[r2SCAN meta-GGA] YbRhIn5 (space group P4/mmm), neutral C interstitial, 28-atom cell: largest displacement magnitude among host-lattice atoms = 0.060 Å
[r2SCAN meta-GGA] rhombohedral Ti2Fe3Ge2 (space group R3m), osmium at the iron position (site 2 of 3), sublattice concentration 1/12 (remark: doubtful): electronic DOS in a window of about ±0.4 eV centered on the Fermi energy = 0.577 states/eV per atom, DOS spin polarization near EF = -23.93 %, total magnetization of the cell = 7.581 μ_B, highest spin moment of any atom = 2.298 μ_B
[DFT (PBEsol)] CdZnS2 (space group Pmn21), (110) surface, 3.4 Å film: ionization energy = 5.89 eV
[r2SCAN meta-GGA] NiAg8 (space group I4/mmm), Pd substituting for Ag (next to 10 Ag and 2 Ni), 1 in 24: energy of substitution = -0.28 eV
[HSE06 hybrid DFT] Pb4SnSe5 (space group C2/m), (100) surface, 12.4 Å film: surface energy per unit area = 0.31 J/m2
[mTASK] tetragonal Na2PdH4 (space group I4/mmm), (101) slab, 12.3 Å slab: ionization energy = 4.82 eV
[r2SCAN meta-GGA] cubic WCr3 (space group Fm-3m), (110) slab, 4.1 Å slab: electronic DOS in a window of about ±0.2 eV centered on the Fermi energy = 1.146 states/eV per atom
[HISS] tetragonal Zr3V2Ag (space group P4/mmm): electronic DOS in a window of about ±0.4 eV centered on the Fermi energy = 1.042 states/eV per atom
[HSE06 hybrid DFT] MgRuO4, (001) film, about 10 Å thick (on the ordered crystal's own axes) (remark: doubtful): calculated smallest direct gap = 0.480 eV
[WC] MoPd12Au3 (space group P4/mmm), Ni substituting for Au (site 2 of 2), 1 in 6 (remark: doubtful): total magnetization of the cell = 1.311 μ_B
[DFT (PBEsol)] orthorhombic ZrSe2 (space group Pca2_1), sulfur at the selenium position (4-fold site), sublattice concentration 1/16: energy of substitution = -0.39 eV
[HSE06 hybrid DFT] trigonal GeBi4Te7 (space group P-3m1), strontium at the bismuth position (site 2 of 2), sublattice concentration 1/16 (remark: doubtful: it includes the strain energy of another functional's geometry): energy of substitution = -2.16 eV
[DFT (PBEsol)] tetragonal MoIr8 (space group I4/mmm), (100) slab, 8.1 Å slab: WF = 4.95 eV
[r2SCAN meta-GGA] orthorhombic Cu2HgGeTe2S2 (space group Fmm2): E_f = -0.22 eV per atom
[r2SCAN meta-GGA] hexagonal La2PdNiSb2 (space group P-6m2): cell volume per atom = 24.7 Å3/atom
[r2SCAN meta-GGA] orthorhombic Y5Ge3 (space group Fmmm), neutral hydrogen interstitial, 32-site supercell, μ_Y at the Y-rich limit: energy of formation = -1.19 eV
[DFT (PBEsol)] orthorhombic Ca4Pd3Cu (space group Pmm2): cell volume per atom = 22.7 Å3/atom
[HSE06 hybrid DFT] Zr4BN3 (space group Pm-3m), neutral N vacancy, 32-atom cell: electronic DOS in a window of about ±0.4 eV centered on the Fermi energy = 0.251 states/eV per atom
[HSE06 hybrid DFT] trigonal Sc2Rh3Ga (space group P-3m1), (10-10) slab, 11.4 Å slab: electronic DOS in a window of about ±0.2 eV centered on the Fermi energy = 0.341 states/eV per atom
[r2SCAN+SOC] orthorhombic CdHg2SSe2 (space group Cmc2_1), (100) slab, 19.2 Å slab (remark: doubtful: it includes the strain energy of another functional's geometry): surface energy per unit area = 0.17 J/m2
[DFT (PBEsol)] monoclinic Ca4LuB3O10 (space group Cm), neutral vacant oxygen site (site 4 of 6), relative to the pure elements, supercell of 36 atoms: energy of formation = 6.32 eV
[DFT (PBEsol)] monoclinic MnNi4Si4Ge2 (space group C2): electronic DOS in a window of about ±0.4 eV centered on the Fermi energy = 0.417 states/eV per atom, DOS spin polarization near EF = -17.10 %, highest spin moment of any atom = 3.576 μ_B, enthalpy of mixing ΔH_mix from the I-42m end members MnNi4Ge6 and MnNi4Si6 = 6.915 meV per atom
[DFT-LDA] RuTlF6 (space group R-3): highest spin moment of any atom = 1.948 μ_B
[r2SCAN meta-GGA] C15 TiCr2, gallium at the titanium position, sublattice concentration 1/8: lattice parameter along the a axis = 6.807 Å, average distance from the dopant site to its 16 nearest neighbors = 2.849 Å, change in cell volume per atom = -0.731 %
[DFT-LDA] hexagonal LaZnSi (space group P6_3/mmc): electronic DOS in a window of about ±0.2 eV centered on the Fermi energy = 0.732 states/eV per atom
[DFT (PBEsol)] hexagonal Sc2Co3In (space group P6_3/mmc): compression modulus = 126 GPa
[r2SCAN meta-GGA] monoclinic Mg5Ga2 (space group C2/c), (001) slab, 6.8 Å slab: electronic DOS in a window of about ±0.2 eV centered on the Fermi energy = 0.348 states/eV per atom
[HISS+SOC] monoclinic Ag2CdSiS3Se (space group Cm): calculated electronic band gap = 2.32 eV
[SevenNet-0 (machine-learned potential)] A15 Cr3Pt (space group Pm-3n): E_f = -0.11 eV per atom
[r2SCAN meta-GGA] trigonal YGaGe (space group P3m1): electronic DOS in a window of about ±0.4 eV centered on the Fermi energy = 0.174 states/eV per atom
[r2SCAN+SOC] tetragonal Sc2TaNbGe2 (space group P-4m2), (001) slab, 14.7 Å slab: electronic DOS in a window of about ±0.2 eV centered on the Fermi energy = 0.830 states/eV per atom
[r2SCAN+D3(BJ)] trigonal Pt3TeS2Se3 (space group P3m1), neutral platinum on the selenium site (site 2 of 3), 36-atom supercell: electronic DOS in a window of about ±0.4 eV centered on the Fermi energy = 0.210 states/eV per atom